Relaxed structures from a DFT study of randomly placed Re atoms on Ru sites in Ru (P63/mmc); 6.2 per 100 lattice sites

They can include metastable forms, forms that only their symmetry keeps from distorting, and reference structures, such as a clean host or a free molecule. Many lattices were held, and may come from another functional. Learned potentials proposed many of the starting structures, and made any amorphous part.

A periodic cell (12 Re and 180 Ru atoms), relaxed in PBEsol with the lattice free:
192
Lattice="5.3841 -9.3257 -8.4882 10.7676 0.0004 8.4873 -5.3843 -9.3253 8.4876" pbc="T T T"
Ru 5.382 -10.875 -5.304
Ru 4.037 -8.549 -5.321
Ru 6.729 -8.544 -5.314
Ru 2.687 -12.432 -3.194
Ru 5.386 -12.436 -3.177
Ru 4.033 -10.1 -3.188
Ru 6.738 -10.099 -3.195
Ru 9.422 -10.11 -3.178
Ru 2.694 -7.773 -3.189
Ru 5.385 -7.775 -3.188
Ru 8.077 -7.771 -3.192
Ru 4.036 -5.443 -3.185
Re 2.687 -15.548 -1.056
Ru 1.348 -13.207 -1.056
Ru 4.025 -13.212 -1.069
Ru 6.741 -13.222 -1.055
Ru 2.691 -10.893 -1.059
Re 5.387 -10.87 -1.065
Ru 8.076 -10.896 -1.062
Ru 10.787 -10.881 -1.057
Re 1.359 -8.554 -1.062
Ru 12.121 -8.557 -1.061
Ru 4.034 -8.545 -1.06
Ru 6.739 -8.549 -1.066
Re 9.424 -8.544 -1.072
Ru 2.684 -6.216 -1.065
Re 5.384 -6.217 -1.067
Ru 8.087 -6.208 -1.067
Ru 1.347 -3.883 -1.067
Ru 4.04 -3.878 -1.067
Ru 0.002 -17.095 1.058
Ru 2.687 -17.107 1.058
Ru 1.338 -14.764 1.055
Ru 4.04 -14.773 1.063
Ru 6.722 -14.775 1.064
Ru -0.009 -12.433 1.064
Ru 2.691 -12.427 1.062
Re 5.385 -12.443 1.075
Ru 8.082 -12.439 1.066
Ru 10.771 -12.445 1.058
Ru 1.347 -10.111 1.057
Ru 4.021 -10.103 1.062
Ru 6.738 -10.089 1.066
Re 9.424 -10.113 1.072
Ru 12.12 -10.093 1.063
Ru 14.814 -10.103 1.052
Ru -0.002 -7.772 1.056
Ru 2.691 -7.763 1.066
Ru 5.387 -7.774 1.063
Ru 8.069 -7.766 1.06
Ru 10.781 -7.768 1.059
Ru 13.457 -7.77 1.054
Ru 1.351 -5.439 1.061
Ru 4.033 -5.441 1.065
Ru 6.727 -5.441 1.065
Ru 9.424 -5.437 1.06
Ru 0.005 -3.106 1.062
Ru 2.69 -3.105 1.062
Ru 5.383 -3.108 1.056
Ru 1.344 -0.776 1.058
Ru 4.039 -17.871 3.189
Ru -0.001 -15.541 3.187
Ru 2.692 -15.546 3.168
Ru 5.382 -15.542 3.186
Ru 8.072 -15.545 3.183
Ru -1.354 -13.211 3.177
Ru 1.347 -13.207 3.183
Ru 4.028 -13.211 3.189
Ru 6.741 -13.214 3.19
Ru 9.417 -13.213 3.187
Ru 12.111 -13.216 3.178
Ru -0.005 -10.874 3.187
Ru 2.692 -10.877 3.194
Ru 5.383 -10.874 3.18
Ru 8.07 -10.888 3.196
Ru 10.773 -10.881 3.184
Ru 13.466 -10.874 3.17
Ru 1.348 -8.553 3.181
Ru 4.037 -8.555 3.198
Ru -1.348 -8.549 3.186
Ru 6.729 -8.548 3.197
Ru 9.42 -8.549 3.168
Ru 12.116 -8.547 3.188
Ru 0.009 -6.219 3.177
Ru 2.69 -6.215 3.196
Ru 5.376 -6.22 3.18
Ru 8.084 -6.222 3.187
Ru 10.771 -6.212 3.187
Ru 13.461 -6.22 3.167
Re -1.348 -3.877 3.177
Ru 1.345 -3.891 3.183
Ru 4.043 -3.888 3.186
Re 6.727 -3.884 3.19
Ru 9.426 -3.89 3.182
Ru 2.688 -1.557 3.177
Ru 5.391 -1.547 3.179
Ru 5.393 -17.095 5.299
Ru 8.072 -17.096 5.307
Ru 1.348 -14.766 5.302
Ru 4.04 -14.767 5.305
Ru 6.73 -14.766 5.309
Ru 9.419 -14.77 5.305
Ru 12.109 -14.762 5.306
Ru -2.694 -12.422 5.3
Re -0.005 -12.433 5.301
Ru 2.696 -12.424 5.306
Ru 5.388 -12.437 5.296
Ru 8.077 -12.436 5.315
Ru 10.764 -12.439 5.309
Ru -1.352 -10.097 5.305
Ru 1.349 -10.1 5.303
Ru 4.035 -10.103 5.315
Ru 6.732 -10.096 5.311
Ru 9.42 -10.103 5.299
Ru 12.115 -10.104 5.306
Ru -2.698 -7.773 5.305
Ru 0 -7.768 5.303
Ru 2.692 -7.768 5.302
Ru 5.385 -7.77 5.305
Ru 8.073 -7.772 5.308
Ru 10.766 -7.775 5.307
Ru -1.343 -5.444 5.299
Ru 1.342 -5.445 5.303
Ru 4.039 -5.438 5.306
Ru 6.728 -5.449 5.304
Ru 9.416 -5.436 5.304
Ru 12.118 -5.433 5.299
Ru 2.695 -3.111 5.295
Ru 5.381 -3.108 5.299
Ru 8.085 -3.107 5.308
Ru 10.761 -3.114 5.303
Ru 6.73 -0.769 5.301
Ru 9.429 -17.871 7.425
Ru 5.39 -15.532 7.429
Ru 8.07 -15.541 7.426
Ru 10.763 -15.547 7.427
Ru 1.344 -13.199 7.432
Ru 4.039 -13.216 7.421
Ru 6.732 -13.203 7.426
Ru 9.416 -13.219 7.427
Ru -2.696 -10.868 7.427
Ru 0.001 -10.878 7.421
Ru 2.691 -10.872 7.427
Ru 5.384 -10.881 7.426
Ru 8.076 -10.882 7.428
Ru 10.751 -10.876 7.425
Ru -4.05 -8.55 7.426
Ru 9.409 -8.557 7.424
Ru -1.341 -8.55 7.427
Ru 1.344 -8.546 7.424
Ru 4.038 -8.545 7.426
Ru 6.726 -8.545 7.429
Ru 0.004 -6.222 7.429
Ru 2.7 -6.222 7.429
Ru 5.373 -6.217 7.433
Ru 8.072 -6.223 7.427
Re 10.768 -6.199 7.419
Ru 4.035 -3.889 7.43
Ru 6.731 -3.894 7.415
Ru 9.422 -3.879 7.436
Ru 10.765 -1.557 7.42
Ru 8.071 -1.543 7.427
Ru 6.734 -14.761 9.547
Ru 9.425 -14.771 9.542
Ru 5.378 -12.44 9.545
Ru 8.079 -12.43 9.54
Ru 1.343 -10.098 9.548
Ru 6.732 -10.1 9.546
Ru 9.419 -10.098 9.546
Ru 2.69 -7.778 9.55
Ru 6.736 -5.444 9.549
Ru 8.069 -3.107 9.546
Ru 2.699 -12.433 9.551
Ru -1.352 -10.104 9.554
Re 4.038 -10.098 9.551
Ru 0 -7.769 9.552
Ru 5.389 -7.773 9.55
Ru 8.072 -7.77 9.551
Ru 4.036 -5.436 9.552
Ru 9.418 -5.443 9.552
Ru 6.734 -13.203 11.664
Ru 2.685 -10.873 11.674
Ru 5.386 -10.88 11.669
Ru 8.074 -10.877 11.667
Ru 1.346 -8.551 11.67
Ru 6.725 -8.551 11.67
Ru 4.041 -8.54 11.671
Ru 5.381 -6.219 11.666
Ru 8.067 -6.22 11.68
Ru 4.035 -10.102 13.786
Ru 6.729 -10.099 13.794
Ru 5.387 -7.768 13.791

A periodic cell (12 Re and 180 Ru atoms), relaxed in PBEsol with the lattice free:
192
Lattice="-8.0675 9.3152 -4.2449 -2.6896 4.6554 12.731 10.7735 9.3283 -0.0032" pbc="T T T"
Ru -6.722 8.541 -3.192
Ru -5.374 10.869 -3.188
Ru -2.688 10.873 -3.184
Ru -4.021 13.2 -3.187
Ru -1.341 13.198 -3.186
Ru 0.006 15.535 -3.19
Ru 2.69 15.538 -3.193
Ru 1.349 17.869 -3.183
Re -4.023 5.438 -1.06
Ru -1.333 5.422 -1.064
Ru 1.358 5.434 -1.062
Ru -5.369 7.777 -1.07
Ru -2.685 7.774 -1.073
Ru -0.002 7.766 -1.062
Ru 2.701 7.767 -1.063
Ru -6.719 10.103 -1.068
Ru -4.038 10.096 -1.069
Ru -1.333 10.103 -1.068
Re 1.335 10.086 -1.063
Re 4.059 10.088 -1.06
Ru 6.74 10.095 -1.063
Ru -5.367 12.424 -1.075
Ru -2.685 12.429 -1.061
Ru 0.011 12.426 -1.07
Ru 2.699 12.442 -1.063
Ru 5.386 12.434 -1.068
Ru 8.101 12.436 -1.064
Ru -1.339 14.764 -1.074
Ru 1.339 14.766 -1.067
Ru 4.047 14.755 -1.07
Ru 0.009 17.081 -1.064
Re 2.703 17.098 -1.066
Ru 0.002 1.56 1.066
Ru -1.335 3.877 1.069
Ru 1.349 3.884 1.061
Ru -2.67 6.226 1.06
Ru 0.011 6.207 1.057
Ru 2.697 6.219 1.056
Ru 5.384 6.215 1.057
Ru -6.726 8.545 1.061
Ru -4.024 8.541 1.06
Ru -1.339 8.541 1.057
Ru 1.35 8.533 1.059
Ru 4.042 8.535 1.062
Ru 6.735 8.546 1.066
Ru -8.071 10.869 1.06
Ru -5.378 10.869 1.054
Ru -2.683 10.872 1.051
Ru 0.007 10.878 1.065
Ru 2.7 10.871 1.053
Ru 5.391 10.878 1.068
Ru 8.088 10.873 1.054
Ru -6.717 13.2 1.057
Ru -4.03 13.207 1.058
Ru -1.335 13.204 1.051
Ru 1.352 13.21 1.055
Ru 4.051 13.203 1.059
Ru 6.731 13.196 1.063
Ru -2.682 15.525 1.055
Ru -0.004 15.534 1.057
Ru 2.685 15.538 1.055
Re 5.388 15.545 1.059
Ru -1.331 17.858 1.062
Ru 1.353 17.867 1.059
Ru 0.003 3.108 3.188
Re -4.027 5.431 3.18
Ru -1.328 5.432 3.184
Ru 1.357 5.444 3.177
Ru 4.036 5.44 3.175
Ru -5.368 7.766 3.192
Ru -2.685 7.774 3.188
Ru 0.004 7.757 3.183
Ru 2.703 7.769 3.195
Ru 5.386 7.768 3.187
Ru -6.72 10.099 3.183
Ru -4.038 10.097 3.178
Ru -1.333 10.096 3.184
Ru 1.354 10.091 3.181
Ru 4.043 10.091 3.18
Ru 6.74 10.098 3.187
Ru 9.427 10.109 3.178
Re -8.067 12.425 3.18
Ru -5.373 12.414 3.179
Re -2.68 12.427 3.176
Ru 0.013 12.428 3.187
Ru 2.703 12.43 3.186
Ru 5.383 12.432 3.195
Ru 8.094 12.429 3.179
Ru -4.024 14.759 3.18
Ru -1.338 14.762 3.182
Ru 1.345 14.76 3.183
Ru 4.045 14.755 3.188
Ru -2.683 17.085 3.178
Ru 0.011 17.083 3.183
Ru 2.7 17.093 3.175
Ru 1.35 19.421 3.181
Ru -1.344 3.88 5.307
Ru -2.683 6.217 5.306
Ru 0.011 6.212 5.305
Ru 2.698 6.208 5.308
Ru -4.024 8.546 5.304
Ru -1.335 8.537 5.306
Ru 1.343 8.532 5.305
Ru 4.042 8.546 5.307
Ru -8.064 10.863 5.301
Ru -5.38 10.867 5.308
Ru -2.689 10.87 5.302
Re 0.009 10.872 5.306
Ru 2.708 10.868 5.301
Ru 5.39 10.867 5.307
Ru 8.078 10.878 5.301
Ru -9.417 13.197 5.304
Ru -6.716 13.2 5.301
Ru -4.031 13.2 5.299
Ru -1.345 13.205 5.302
Ru 1.357 13.211 5.302
Re 4.048 13.201 5.303
Ru 6.742 13.207 5.307
Ru -5.377 15.53 5.3
Ru -2.685 15.537 5.301
Ru 0.007 15.527 5.299
Ru 2.689 15.543 5.295
Ru 5.399 15.534 5.304
Ru -4.026 17.855 5.301
Ru -1.34 17.863 5.292
Ru 1.356 17.872 5.302
Ru 4.044 17.869 5.293
Ru 0.011 20.188 5.302
Ru -1.336 5.44 7.429
Ru 1.35 5.442 7.424
Ru -5.371 7.769 7.425
Ru -2.688 7.774 7.428
Ru 0.004 7.764 7.431
Ru 2.696 7.777 7.422
Ru -6.721 10.091 7.436
Ru -4.027 10.09 7.428
Ru -1.338 10.095 7.431
Ru 1.358 10.091 7.423
Ru 4.041 10.095 7.427
Ru 6.738 10.103 7.425
Ru -8.064 12.422 7.41
Ru -5.375 12.42 7.426
Ru -2.691 12.422 7.413
Ru 0.009 12.431 7.42
Ru 2.702 12.423 7.424
Ru 5.389 12.427 7.43
Ru 8.086 12.426 7.433
Ru -6.716 14.755 7.426
Ru -4.028 14.755 7.422
Ru -1.34 14.751 7.428
Ru 1.355 14.754 7.427
Ru 4.043 14.757 7.426
Ru 6.745 14.758 7.417
Ru -5.371 17.08 7.424
Ru -2.68 17.09 7.416
Ru 0.005 17.086 7.408
Ru 2.7 17.091 7.409
Ru -1.336 19.415 7.415
Ru 1.361 19.422 7.416
Ru 0.015 21.745 7.43
Ru -2.681 6.217 9.547
Ru 0.013 6.208 9.55
Ru -4.02 8.534 9.548
Ru -8.066 10.873 9.549
Ru -5.368 10.873 9.543
Ru 0.012 10.871 9.542
Ru -6.719 13.202 9.538
Ru -4.024 13.2 9.541
Ru -1.35 13.185 9.547
Ru 4.049 13.194 9.541
Ru -2.684 15.533 9.539
Ru 0.008 15.528 9.548
Ru 2.691 15.534 9.544
Re 5.403 15.534 9.548
Ru -1.339 17.868 9.541
Re 1.355 17.858 9.539
Ru 4.043 17.866 9.536
Ru -1.34 8.536 9.554
Ru 1.352 8.541 9.551
Ru -2.68 10.878 9.551
Ru 2.698 10.865 9.56
Ru 5.386 10.874 9.551
Ru 1.36 13.196 9.553
Ru 6.737 13.2 9.55
Ru -1.341 5.438 11.669
Ru -2.684 7.765 11.673
Ru 0.009 7.762 11.672
Ru 1.35 10.088 11.67
Ru 4.05 10.088 11.67
Ru 2.707 12.423 11.671
Ru 5.391 12.425 11.666
Ru 6.755 14.755 11.663

A periodic cell (12 Re and 180 Ru atoms), relaxed in PBEsol with the lattice free:
192
Lattice="1.3455 -2.3305 12.7159 -12.1244 -6.9998 0.0001 6.7241 -11.646 -4.2371" pbc="T T T"
Ru -5.4 -17.103 -3.176
Ru -2.708 -17.089 -3.184
Ru -4.05 -14.759 -3.172
Ru -1.357 -14.761 -3.19
Ru 1.331 -14.761 -3.186
Ru -0.012 -12.421 -3.174
Re 2.684 -12.422 -3.186
Ru 5.378 -12.418 -3.181
Ru 4.042 -10.093 -3.174
Ru -4.049 -17.862 -1.067
Ru -5.401 -15.541 -1.062
Ru -2.7 -15.535 -1.064
Ru -0.017 -15.537 -1.064
Ru -6.735 -13.208 -1.055
Ru -4.052 -13.198 -1.059
Ru -1.353 -13.203 -1.067
Ru 1.341 -13.197 -1.06
Ru 4.03 -13.19 -1.06
Ru -8.089 -10.873 -1.064
Ru -5.393 -10.881 -1.059
Ru -2.701 -10.874 -1.057
Ru -0.011 -10.866 -1.067
Ru 2.686 -10.861 -1.063
Ru 5.384 -10.866 -1.054
Ru -6.74 -8.543 -1.056
Ru -4.047 -8.546 -1.065
Ru -1.35 -8.54 -1.067
Ru 1.339 -8.545 -1.06
Ru 4.036 -8.534 -1.062
Ru -2.699 -6.214 -1.072
Ru 0 -6.213 -1.063
Ru 2.683 -6.212 -1.056
Ru 1.345 -3.883 -1.062
Ru -2.704 -7.764 1.047
Ru -4.047 -5.448 1.05
Ru 1.34 -5.425 1.049
Ru 0.005 -3.102 1.049
Ru -5.392 -17.106 1.065
Ru -2.712 -17.099 1.054
Ru -6.754 -14.766 1.056
Re -4.049 -14.763 1.054
Ru -1.351 -14.762 1.061
Ru 1.331 -14.766 1.073
Re -8.09 -12.436 1.063
Ru -5.407 -12.424 1.06
Ru -2.692 -12.425 1.058
Re -0.015 -12.423 1.069
Ru 2.69 -12.416 1.055
Ru 5.379 -12.431 1.063
Ru -9.445 -10.104 1.057
Ru -6.737 -10.098 1.057
Ru -4.053 -10.101 1.058
Ru -1.355 -10.095 1.056
Ru 1.339 -10.109 1.059
Ru 4.031 -10.09 1.054
Ru -10.778 -7.771 1.058
Ru -8.088 -7.775 1.063
Ru -5.391 -7.766 1.059
Ru -0.007 -7.771 1.061
Ru 2.686 -7.766 1.056
Ru -1.356 -5.453 1.059
Ru -6.747 -5.448 1.058
Ru -2.706 -3.11 1.05
Ru -4.05 -17.88 3.183
Re -1.359 -17.869 3.183
Ru -5.397 -15.542 3.175
Ru -2.697 -15.532 3.182
Ru -0.014 -15.538 3.188
Ru 2.682 -15.537 3.181
Ru -6.736 -13.214 3.19
Ru -4.056 -13.203 3.175
Ru -1.35 -13.21 3.187
Ru 1.351 -13.196 3.184
Ru 4.031 -13.2 3.19
Ru 6.727 -13.198 3.182
Ru -8.083 -10.865 3.173
Ru -5.401 -10.883 3.176
Re -2.7 -10.875 3.182
Ru -0.01 -10.873 3.182
Ru 2.696 -10.87 3.182
Ru 5.37 -10.869 3.179
Ru -6.738 -8.552 3.173
Ru 1.35 -8.553 3.178
Ru -9.435 -8.55 3.175
Ru -4.044 -8.544 3.178
Ru -1.355 -8.545 3.177
Ru 4.033 -8.538 3.175
Ru -8.087 -6.223 3.184
Ru -5.4 -6.215 3.175
Ru -2.703 -6.219 3.178
Ru 0.009 -6.212 3.181
Ru 2.683 -6.214 3.175
Re -4.053 -3.894 3.176
Re -1.337 -3.882 3.163
Ru 1.352 -3.888 3.177
Ru 0 -1.544 3.176
Ru -4.059 -19.431 5.302
Re -5.399 -17.103 5.308
Ru -2.707 -17.086 5.31
Ru -0.003 -17.09 5.303
Ru -6.748 -14.771 5.308
Ru -4.047 -14.76 5.297
Ru -1.355 -14.763 5.315
Ru 1.332 -14.76 5.3
Ru 4.018 -14.763 5.306
Ru -8.094 -12.425 5.291
Ru -5.395 -12.428 5.312
Ru -2.702 -12.438 5.31
Ru -0.006 -12.428 5.296
Ru 2.689 -12.429 5.3
Ru 5.384 -12.431 5.296
Ru -9.437 -10.107 5.304
Ru -6.737 -10.102 5.303
Ru -4.057 -10.105 5.302
Ru -1.353 -10.112 5.311
Ru 1.336 -10.109 5.306
Ru 4.03 -10.09 5.302
Ru -10.785 -7.767 5.291
Ru -8.081 -7.791 5.297
Ru -5.398 -7.776 5.296
Ru -2.699 -7.77 5.298
Re -0.004 -7.786 5.3
Ru 2.695 -7.765 5.301
Ru -6.745 -5.441 5.301
Ru -4.048 -5.45 5.301
Re -1.366 -5.436 5.308
Ru 1.349 -5.43 5.306
Ru -2.707 -3.108 5.301
Ru 0.012 -3.108 5.3
Ru -4.044 -17.88 7.425
Ru -1.356 -17.866 7.413
Ru -5.384 -15.534 7.421
Ru -2.703 -15.533 7.427
Ru -0.007 -15.534 7.422
Ru 2.679 -15.534 7.415
Re -6.741 -13.21 7.42
Ru -4.049 -13.213 7.427
Ru -1.343 -13.204 7.424
Ru 1.34 -13.201 7.416
Ru 4.036 -13.198 7.418
Ru 6.726 -13.2 7.418
Ru -8.082 -10.872 7.417
Ru -5.394 -10.879 7.427
Ru -2.699 -10.875 7.417
Ru -0.006 -10.879 7.427
Ru 2.686 -10.878 7.419
Ru 5.375 -10.874 7.42
Ru -6.73 -8.553 7.421
Ru -1.357 -8.55 7.427
Ru -9.442 -8.547 7.419
Ru -4.04 -8.539 7.424
Ru 1.349 -8.545 7.422
Ru 4.028 -8.541 7.422
Ru -5.392 -6.223 7.421
Ru -2.695 -6.224 7.431
Ru -0.005 -6.214 7.422
Ru 2.688 -6.218 7.418
Ru -1.351 -3.878 7.421
Ru 1.347 -3.892 7.427
Ru -5.4 -17.088 9.526
Ru -6.747 -14.77 9.55
Ru -4.049 -14.763 9.536
Ru -1.36 -14.759 9.531
Ru -8.098 -12.428 9.533
Ru -5.389 -12.433 9.538
Ru -2.703 -12.43 9.537
Ru -0.011 -12.428 9.535
Ru 2.68 -12.427 9.532
Ru -9.429 -10.11 9.536
Ru -6.741 -10.105 9.539
Ru -4.047 -10.103 9.538
Ru -1.357 -10.107 9.541
Ru 1.338 -10.096 9.541
Ru 4.03 -10.095 9.54
Ru -8.086 -7.782 9.538
Ru -5.394 -7.775 9.539
Ru -2.7 -7.773 9.549
Ru -0.005 -7.774 9.537
Ru 2.686 -7.761 9.54
Ru -4.047 -5.442 9.536
Ru -1.355 -5.444 9.535
Ru 1.344 -5.441 9.544
Ru 0.003 -3.106 9.535
Ru -1.343 -3.882 11.642
Ru -8.081 -10.88 11.662
Ru -6.737 -8.553 11.659
Ru -9.435 -8.549 11.659
Ru -4.051 -8.547 11.654
Ru -5.388 -6.226 11.656
Ru -2.698 -6.221 11.655
Ru -0.004 -6.219 11.656
Ru 1.343 -3.877 11.651
